{"formula": "Cs₄Pb₃GeSb₄", "sg": "Cm", "xc": "HSE06", "mixing enthalpy with respect to P63mc CsGeSb and P63mc CsPbSb [meV per atom]": 13.98}
{"formula": "Cs₂PbGeSb₂", "sg": "Cm", "xc": "BEEF-vdW", "remark": "doubtful: it includes the strain energy of another functional's geometry", "mixing enthalpy with respect to P63mc CsGeSb and P63mc CsPbSb [meV per atom]": 14.21}